Calculations on ZnHf6Se2 [P-62m] with r2SCAN meta-GGA yield a NN Hf–Zn separation of 2.62 Å and a NN Hf–Se separation of 2.77 Å.